Computed values

MoBr on Mo(321) by RPBE//rev-vdW-DF2 (remark: the same calculation in rev-vdW-DF2 missed its lab check; some starts fell apart, so it may be short-lived) => formation energy referenced to solid Mo and gas-phase HBr and H2 -1.65 eV
Ni(CH3N(CH3)CH2CHN(CH3)CH3) adsorbed on Ni/Si-terminated NiSi(010) (axes b < a < c) by rev-vdW-DF2 (remark: this method missed its lab check) => formation energy referenced to solid Ni and gas-phase CH4, NH3 and H2 3.88 eV
CH3O adsorbed on Si-terminated tetragonal MoSi2(112) by optB88-vdW//rev-vdW-DF2 (remark: the same calculation in rev-vdW-DF2 missed its lab check) => ΔE_f (vs. CH4(g), H2O(g), H2(g)) -0.44 eV
a-In-Ga-Zn-O (In:Ga:Zn = 1:3:2) containing an O_i defect, at a site where it rests at charge 0 as a peroxide ion, with O bonded to Ga at 1.87 Å, Zn at 2.03 Å, and O bonded to Zn at 2.13 Å, In at 2.20 Å, Fermi level at the conduction band minimum, against ½O2 by HISS (remark: a learned potential made the glass; not checked against measurements, and a related check on crystals missed; a single hole may be bound too weakly; one site in one model) => energy required to form the defect in charge state -1 -0.18 eV
CFCO adsorbed on Rh(211) by rev-vdW-DF2 (remark: this method missed its lab check) => formation energy relative to H2O(g), CH4(g), HF(g) and H2(g) 2.70 eV
NH adsorbed on Si-terminated CoSi2(111) with 16.1 × 10¹⁴ atoms/cm² of predeposited Si, simulation cell of 1.12 nm² in the surface plane by rev-vdW-DF2 (remark: this method missed its lab check on clean surfaces) => ΔE_form (ref. NH3(g) and H2(g)) 0.55 eV, adsorption energy penalty vs. the clean surface (positive = weaker binding) 0.26 eV
interstitial N2 in an amorphous In–Ga–Zn oxide with atomic ratio In:Ga:Zn = 3:1:1, void-adjacent site where it sits as molecular N2 in charge state 0, one N bonded to In at 2.62 Å and the other to no metal, E_F at the CBM, relative to N2 gas by HISS (remark: a learned potential made the glass; not checked against measurements; without dispersion; one site in one model) => energy required to form the defect in charge state 0 1.40 eV
CH3C(C)C(C)CH adsorbed on Ru(10-11) by optB88-vdW//rev-vdW-DF2 (remark: the same calculation in rev-vdW-DF2 missed its lab check) => ΔE_form (ref. CH4(g) and H2(g)) 5.32 eV
N(CH3)2 on Si-precovered (17.6 nm⁻²), Si-terminated C54-TiSi2(111), simulation cell of 1.36 nm² in the surface plane by optB88-vdW//rev-vdW-DF2 (remark: the same calculation in rev-vdW-DF2 missed its lab check on clean surfaces; the surface itself rearranges; the layer rearranges into a lower form than its reference; the layer has a lower arrangement that the search missed; the search may have missed a lower arrangement of the layer) => ΔE_f (vs. CH4(g), NH3(g), H2(g)) 0.38 eV, adsorption energy penalty vs. the clean surface (positive = weaker binding) -0.54 eV
CH3C(CH3)N adsorbed on N-terminated ε-TaN(10-11) by rev-vdW-DF2 (remark: this method missed its lab check) => ΔE_f (vs. CH4(g), NH3(g), H2(g)) 0.72 eV
oxygen vacancy (V_O) in the vicinity of the Al2O3/Al0.25Ga0.75N(0001) interface, Al0.25Ga0.75N(000-1)/a-Al2O3, N face, interface 2, 1.1 Å into a-Al2O3, site coordinated by 3 Al, Fermi energy at the Al0.25Ga0.75N valence-band edge, vs. O2 molecules by HISS (remark: one site in one model; the defect moves or rebonds away from this site; not converged with the cell's size; not checked against measurements) => formation energy of the -2 charge state 15.66 eV
chlorine substituting for oxygen in amorphous indium gallium zinc oxide (In:Ga:Zn = 2:2:1), replacing O that was bonded to In at 2.21, 2.23, 2.29 and 2.44 Å, Fermi energy at the conduction band edge, with respect to ½Cl2 and ½O2 by r2SCAN (remark: a learned potential made the glass; not checked against measurements; one site in one model; in a larger cell the conduction band may take its electrons) => energy required to form the defect in charge state -1 2.63 eV
atomic Cu adsorbed on Al-terminated θ-CuAl2(001) precovered with 4.1 CH3 per nm², simulation cell of 1.46 nm² in the surface plane by optB88-vdW//rev-vdW-DF2 (remark: the same calculation in rev-vdW-DF2 missed its lab check on clean surfaces; the surface itself rearranges; an adsorbed atom has sunk below the surface) => formation energy relative to Cu(s) -0.12 eV, adsorption energy penalty vs. the clean surface (positive = weaker binding) -0.48 eV
Hf(NH2)Cl* on Hf/N-terminated HfN(100) by optB88-vdW//rev-vdW-DF2 (remark: the same calculation in rev-vdW-DF2 missed its lab check; the program warned about an electronic state) => formation energy referenced to solid Hf and gas-phase HCl, NH3 and H2 -3.65 eV
single F-for-O substitution in a low-density model of amorphous InGaZnO4 at 5.53 g/cm³, nearest neighbors of the original O atom: Zn (1.82 Å), Ga (1.90 Å), In (2.21 Å), In (2.49 Å), E_F = E_C, vs. ½F2 and ½O2 by DD-PBE0 (remark: a learned potential made the glass; not checked against measurements; one site in one model) => energy required to form the defect in charge state +1 0.43 eV
IrO on Ir(211) by optB88-vdW//rev-vdW-DF2 (remark: the same calculation in rev-vdW-DF2 missed its lab check) => formation energy referenced to solid Ir and gas-phase H2O and H2 0.15 eV